bare Ir(111), O atom (bonded to O, and to Ir of the surface; one of 2 alike) of intact adsorbed O2, coverage 0.98 per nm² | PBEsol ΔSCF on r2SCAN+rVV10 geometries (remark: not checked against measurements) | O 1s binding energy shift relative to O bonded to 2 H in gas-phase H$_2$O, with the work function of the adsorbate-free surface added: -3.23 eV
ZnO in the B4 (wurtzite) structure, (0001) film, +1% biaxial strain, homogeneous polarization switching via the h-BN-like structure | DFT-PBEsol (remark: not checked against measurements) | ferroelectric switching energy barrier: 198.6 meV per formula unit
the gas-phase dissociation AlBr3(NCMe)⁻ → AlBr2(NCMe)⁻ (as loosely held pieces) + Br, NCMe: acetonitrile | ωB97M-V//ωB97X-D3(BJ) (remark: not checked against measurements) | D(0 K): 3.60 eV
an O vacancy with added H near the interface of amorphous Al2O3 on bixbyite In2O3(001), 7.3 Å into the bixbyite In2O3 from interface 1 | HISS (remark: one site in one model; the passivant doesn't stay bonded at the defect; its depth differs with its charge; not checked against measurements) | BE w.r.t. free H atom (E$_F$ at bixbyite In$_2$O$_3$ VB edge, positive = bound): 5.63 eV | E$_{bind}$(H) (isolated-atom reference, exothermic positive, E$_F$ at midgap of bixbyite In$_2$O$_3$): 3.86 eV
amorphous In-Ga-Zn oxide (In:Ga:Zn = 1:1:4), Zn atom (bonded to 5 O at 1.95 to 2.48 Å), defect-free, quenched sample 4 | HSE06 on r2SCAN geometries (remark: such values missed their lab check; a learned potential made the glass; the sign means little, as η is near 1) | ⁶⁷Zn quadrupolar coupling constant C_Q: 9.5 MHz
rutile tin dioxide, Fe$_{i}$ defect, q = +3, 5 unpaired spins | DFT-r2SCAN | d_Fe–O (2 nearest O): 1.89 angstrom | spring constant along the Fe–O axis for each of the 2 nearest O atoms: 12.0 eV/Å² | 3rd to 6th shortest Fe–O interatomic distance: 2.09 angstrom | Fe–O bond-stretching force constant k (3rd–6th closest O atoms): 1.6 eV/Å²
clean Co(0001) surface, reaction AcOH → OAc* + H* (by O-H scission; AcOH = acetic acid), surface cell area 0.84 nm² | rev-vdW-DF2//r2SCAN+rVV10 (remark: not checked against measurements) | reaction energy from the separated reactants to the adsorbed products, with the surface annealed: -1.40 eV
CH$_3$C(CH)O + O → CH$_3$C(C)O + OH reaction with all species adsorbed on Mo(110) | rev-vdW-DF2 (remark: not checked against measurements) | reaction energy with each species adsorbed separately: 0.79 eV
vanadium aluminum carbide MAX phase (space group P6$_3$/mmc), (0001) surface orientation, [11$\bar{2}$0] transport direction, no grain boundaries, purely diffuse surface scattering | r2SCAN + a Boltzmann size-effect model (remark: not checked against measurements; its bulk resistivity comes from a calculation that missed its lab check) | 295 K resistivity of a square nanowire, 5 nm × 5 nm cross-section: 26.9 μΩ·cm | 295 K resistivity of a square nanowire, 10 nm × 10 nm cross-section: 20.4 μΩ·cm | 295 K resistivity of a square nanowire, 20 nm × 20 nm cross-section: 17.0 μΩ·cm
gaseous In(iPr)2, name: diisopropylindium | ωB97X-D3(BJ) | In–C interatomic distance (central atom to ligand): 2.225 angstrom | angle C-In-C: 116 deg
In-Ga-Zn oxide (amorphous, 5:1:3 metal atomic ratio), O atom (bonded to 2 In and 1 Zn; 2.90 Å from the defect) at an O vacancy holding one H (charge -1; as H on metal; the missing O was bonded to 2 In, 1 Ga and 1 Zn; nearest metals In at 1.8 Å, In at 1.9 Å, In at 2.7 Å, In at 3.3 Å and Ga at 3.6 Å) | DFT-r2SCAN (remark: such values missed their lab check; a learned potential made the glass; it may ionize in a larger cell; metals trap two of the electrons, and in HSE06 such forms are almost never as stable as charge +1) | C_Q (e²qQ/h) of ¹⁷O: 3.31 MHz | quadrupolar asymmetry: 0.81
In-Ga-Zn oxide (amorphous, 3:1:2 metal atomic ratio), O atom (bonded to 3 In; 2.73 Å from the defect) at interstitial H (charge -1; as a hydroxyl; nearest metals Zn at 2.3 Å, In at 2.4 Å, In at 2.7 Å, In at 2.8 Å and In at 3.0 Å) | LAK on r2SCAN geometries (remark: such values missed their lab check; a learned potential made the glass; metals trap two of the electrons, and in HSE06 such forms are almost never as stable as charge +1; includes a lasting rearrangement of the glass) | C_Q (e²qQ/h) of ¹⁷O: 4.54 MHz